At the r2SCAN+U level, NiO2Rb2 (I4/mmm) shows a density of 3.85 g/cm³ and an energy above competing phases of -57 meV/atom.
At the r2SCAN+rVV10 level, Mg3RuSc2 (P4/mmm) shows a density of 3.51 g/cm³, an energy above competing phases of -2 meV/atom, a cohesive energy of 3.71 eV/atom and a states at Fermi level of 0.41 per eV per atom.
At the r²SCAN level, GaNi2 (P63/mmc) shows a density of 9.05 g/cm³, an energy above competing phases of 32 meV/atom, a cohesive energy of 4.33 eV/atom and a states at Fermi level of 0.39 per eV per atom.
According to r²SCAN, Ge2IrLa3 (Pnma) has a density of 7.80 g/cm³, an energy above competing phases of -9 meV/atom, a cohesive energy of 5.39 eV/atom and a states at Fermi level of 0.20 per eV per atom.
At the r²SCAN level, GePtSc2 (P21/m) shows a density of 7.78 g/cm³, an energy above competing phases of -26 meV/atom, a cohesive energy of 5.55 eV/atom and a states at Fermi level of 0.12 per eV per atom.
According to r²SCAN, Cu3NbO4 (I-42m) has a density of 5.84 g/cm³, an energy above competing phases of 206 meV/atom, a cohesive energy of 5.03 eV/atom and a states at Fermi level of 0.04 per eV per atom.
At the r²SCAN level, Cu16Fe7NiSe32Sn8 (Cm) shows a density of 5.60 g/cm³, an energy above competing phases of 28 meV/atom and a cohesive energy of 3.58 eV/atom.
According to r²SCAN, half-Heusler CoMnSb has a density of 7.83 g/cm³, an energy above competing phases of 50 meV/atom, a cohesive energy of 3.62 eV/atom and a states at Fermi level of 0.68 per eV per atom.
In the lab, BaO (Fm-3m) shows a density of 5.992 g/cm³ and a cohesive energy of 983 kJ/mol (298 K, standard enthalpy of atomisation). At the r2SCAN+rVV10 level, rock-salt barium oxide (Fm-3m) shows a density of 6.05 g/cm³ and a cohesive energy of 5.35 eV/atom.
According to r²SCAN, ErNbSi (P4/nmm) has a density of 7.86 g/cm³, an energy above competing phases of -35 meV/atom and a states at Fermi level of 0.38 per eV per atom.
At the r²SCAN level, B6Ga2Ni21 (Fm-3m) shows a density of 8.56 g/cm³, an energy above competing phases of -10 meV/atom, a cohesive energy of 5.11 eV/atom and a states at Fermi level of 0.53 per eV per atom.
At the r2SCAN+rVV10 level, Ni6Y3Zn2 (Im-3m) shows a density of 7.31 g/cm³, an energy above competing phases of -14 meV/atom, a cohesive energy of 4.58 eV/atom and a states at Fermi level of 0.43 per eV per atom.